1. TiAgCu<sub>3</sub>Te<sub>4</sub> (I222), -1.6% (001) biaxial strain: PET-OMAD-S (machine-learned potential) strain energy 2.655 meV/atom, average of the two in-plane principal stresses (tension taken as positive) -1.121 GPa
2. In4AlN5 (Cm), -1.5% biaxial strain in the (001) plane: PBEsol strain energy 4.339 meV/atom, average of the two in-plane principal stresses (tension taken as positive) -3.155 GPa
3. TlAgO<sub>2</sub> (R-3m), (11-20) plane strained biaxially by +3.6%, remaining dimensions unchanged: SevenNet-l3i5 (machine-learned potential) strain energy 30.89 meV/atom, average of the two in-plane principal stresses (tension taken as positive) 7.359 GPa
4. Bi<sub>2</sub>NiRuTi<sub>2</sub> (I-42d), +1.6% (001) biaxial strain: PET-MAD-S 1.6 (machine-learned potential) strain energy 6.180 meV/atom, average of the two in-plane principal stresses (tension taken as positive) 3.171 GPa
5. PbZrO3 (R-3c), +1.5% shear strain between [1-100] and [0001]: SevenNet-0+D3(BJ) (machine-learned potential) strain energy -0.668 meV/atom, shear component of the stress tensor 0.087 GPa
6. Sc<sub>2</sub>Sr<sub>2</sub>O<sub>5</sub> (P4/mmm), -3% uniaxial deformation along [100]: SCAN+rVV10 strain energy 1.399 meV/atom, uniaxial normal stress (compression negative) -0.971 GPa
7. SnZrLaKO<sub>6</sub> (I-4), -1% (110) biaxial strain: PBEsol strain energy 3.131 meV/atom, average of the two in-plane principal stresses (tension taken as positive) -3.535 GPa
8. SnNiAu (P-62m), +1.6% (11-20) biaxial strain: r2SCAN (remark: doubtful) strain energy 0.627 meV/atom
9. In<sub>2</sub>AlSe<sub>3</sub> (P1), uniaxially strained by +3.6% along [010], zero transverse strain: rev-vdW-DF2 strain energy 7.257 meV/atom, uniaxial normal stress (compression negative) 2.266 GPa
10. Bi<sub>3</sub>NiCo<sub>2</sub>La<sub>9</sub> (P-3m1), uniaxially strained by +2.4% along [1-100], zero transverse strain: r2SCAN strain energy -0.292 meV/atom, uniaxial normal stress (compression negative) 0.544 GPa
11. Sn<sub>2</sub>InAg<sub>9</sub> (P-6m2), -1.5% (0001) biaxial strain: r2SCAN (remark: doubtful) strain energy 4.521 meV/atom
12. Pb<sub>5</sub>GeO<sub>8</sub> (P-1), -2% (001) biaxial strain: rev-vdW-DF2 strain energy 5.910 meV/atom, average of the two in-plane principal stresses (tension taken as positive) -2.799 GPa
13. V<sub>2</sub>Nb<sub>2</sub>Ti<sub>3</sub>N<sub>7</sub> (R3m), +1.5% (0001) biaxial strain: r2SCAN (remark: doubtful) strain energy 6.045 meV/atom
14. Zn2Cd2SSeTe2 (Amm2), -1.6% biaxial strain in the (001) plane: MACE-MPA-0+D3(BJ) (machine-learned potential) strain energy 1.956 meV/atom, average of the two in-plane principal stresses (tension taken as positive) -0.720 GPa
15. Nb<sub>11</sub>Ti (Cmmm), -1% uniaxial deformation along [100]: PBEsol (remark: doubtful: the k-mesh, or the interpolation on it, may be too coarse) strain energy 0.646 meV/atom, uniaxial normal stress (compression negative) -0.707 GPa
16. Co<sub>3</sub>Al (Pm-3m), +1.5% (001) biaxial strain: EAM (force field) strain energy 3.800 meV/atom, average of the two in-plane principal stresses (tension taken as positive) 3.768 GPa
17. 36H-SiC (P3m1), -0.75% biaxial strain in the (0001) plane: r2SCAN strain energy 2.307 meV/atom, average of the two in-plane principal stresses (tension taken as positive) -4.840 GPa
18. hcp Cu (P63/mmc), +3% biaxial strain in the (0001) plane: ADP (force field) strain energy 15.82 meV/atom, average of the two in-plane principal stresses (tension taken as positive) 6.798 GPa
19. HfLu<sub>2</sub>SrO<sub>6</sub> (R-3), (0001) plane strained biaxially by +2%, remaining dimensions unchanged: PBEsol strain energy 11.51 meV/atom, average of the two in-plane principal stresses (tension taken as positive) 6.362 GPa
20. Sn4SSe3 (C2/m), -0.8% uniaxial strain along [001]: MS0 strain energy 0.367 meV/atom, uniaxial normal stress (compression negative) -0.540 GPa
21. Rb2TeSeS4 (P1), +2.4% uniaxial strain along [001]: PET-OMat-S (machine-learned potential) strain energy 0.476 meV/atom, uniaxial normal stress (compression negative) 0.177 GPa
22. B20 MnGe, (111) plane strained biaxially by +2%, remaining dimensions unchanged: r2SCAN (remark: doubtful) strain energy 6.631 meV/atom, average of the two in-plane principal stresses (tension taken as positive) 3.144 GPa
23. Co<sub>8</sub>Cr (I4/mmm), +1.6% uniaxial deformation along [100]: MEAM (force field) strain energy 1.796 meV/atom, uniaxial normal stress (compression negative) 3.202 GPa
24. L10 PtCo, (001) plane strained biaxially by -2.25%, remaining dimensions unchanged: LDA (remark: doubtful) strain energy 28.78 meV/atom
25. Cu<sub>5</sub>AgNi<sub>2</sub> (C2/m), +1% (010) biaxial strain: PET-OMat-S (machine-learned potential) strain energy 1.860 meV/atom, average of the two in-plane principal stresses (tension taken as positive) 2.408 GPa
26. Cu<sub>3</sub>CS<sub>4</sub> (I-42m), +0.5% uniaxial deformation along [001]: r²SCAN+D3(BJ)-ATM strain energy 0.102 meV/atom, uniaxial normal stress (compression negative) 0.380 GPa
27. orthorhombic ZrSrO<sub>3</sub> (Pnma), (100) plane strained biaxially by +3%, remaining dimensions unchanged: PBEsol strain energy 26.56 meV/atom, average of the two in-plane principal stresses (tension taken as positive) 9.700 GPa
28. AlInCu<sub>2</sub>O<sub>4</sub> (P2/m), +1% (100) biaxial strain: PBEsol strain energy 1.461 meV/atom, average of the two in-plane principal stresses (tension taken as positive) 2.160 GPa
29. SiO<sub>2</sub> (I4<sub>1</sub>/amd), -0.5% uniaxial deformation along [100]: PBEsol strain energy 0.179 meV/atom, uniaxial normal stress (compression negative) -0.568 GPa
30. Nb3B4 (Immm), +2.4% biaxial strain in the (010) plane: PET-MAD-S 1.6 (machine-learned potential) strain energy 18.70 meV/atom, average of the two in-plane principal stresses (tension taken as positive) 11.75 GPa
31. CoNb<sub>2</sub> (P-3m1), (0001) plane strained biaxially by -3%, remaining dimensions unchanged: SevenNet-0 (machine-learned potential) strain energy 38.44 meV/atom, average of the two in-plane principal stresses (tension taken as positive) -13.86 GPa
32. Cd<sub>4</sub>MgO<sub>5</sub> (I4/m), +2% uniaxial deformation along [100]: r2SCAN strain energy 2.083 meV/atom, uniaxial normal stress (compression negative) 2.723 GPa